{"formula": "LaMgSi2", "sg": "#141", "case": "geometry optimized at the r²SCAN level", "xc": "r²SCAN + SOC + Boltzmann transport with a constant mean free path", "remark": "not checked against measurements", "transverse orbital magnetoresistance Δρ/ρ (averaged over three axes, with field times mean free path at 100 T nm) [%]": 3.5, "transverse orbital magnetoresistance Δρ/ρ (averaged over three axes, with field times mean free path at 1000 T nm) [%]": 70, "longitudinal orbital magnetoresistance Δρ/ρ (averaged over three axes, with field times mean free path at 100 T nm) [%]": 1.2, "longitudinal orbital magnetoresistance Δρ/ρ (averaged over three axes, with field times mean free path at 1000 T nm) [%]": 15}
{"formula": "LaPd2As2", "sg": "#139", "case": "geometry optimized at the r²SCAN level", "xc": "HSE06 + Boltzmann transport with a constant mean free path", "remark": "not checked against measurements", "transverse orbital magnetoresistance Δρ/ρ (averaged over three axes, with field times mean free path at 100 T nm) [%]": 0.84, "transverse orbital magnetoresistance Δρ/ρ (averaged over three axes, with field times mean free path at 1000 T nm) [%]": 21, "longitudinal orbital magnetoresistance Δρ/ρ (averaged over three axes, with field times mean free path at 100 T nm) [%]": 0.50, "longitudinal orbital magnetoresistance Δρ/ρ (averaged over three axes, with field times mean free path at 1000 T nm) [%]": 11}
{"formula": "Zr5Pb3", "sg": "#193", "case": "geometry optimized at the r²SCAN level", "xc": "PBEsol + Boltzmann transport with a constant mean free path", "remark": "not checked against measurements", "transverse orbital magnetoresistance Δρ/ρ (averaged over three axes, with field times mean free path at 100 T nm) [%]": 2.4, "transverse orbital magnetoresistance Δρ/ρ (averaged over three axes, with field times mean free path at 1000 T nm) [%]": 55, "longitudinal orbital magnetoresistance Δρ/ρ (averaged over three axes, with field times mean free path at 100 T nm) [%]": 1.2, "longitudinal orbital magnetoresistance Δρ/ρ (averaged over three axes, with field times mean free path at 1000 T nm) [%]": 21}
{"formula": "MgAg2In", "sg": "Fm-3m", "case": "r2SCAN structure", "xc": "PBEsol + Boltzmann transport with a constant mean free path", "remark": "not checked against measurements; the lattice has imaginary phonons at 295 K in one or more functionals", "transverse orbital magnetoresistance Δρ/ρ (averaged over three axes, with field times mean free path at 100 T nm) [%]": 1.3, "transverse orbital magnetoresistance Δρ/ρ (averaged over three axes, with field times mean free path at 1000 T nm) [%]": 27, "longitudinal orbital magnetoresistance Δρ/ρ (averaged over three axes, with field times mean free path at 100 T nm) [%]": 0.69, "longitudinal orbital magnetoresistance Δρ/ρ (averaged over three axes, with field times mean free path at 1000 T nm) [%]": 18}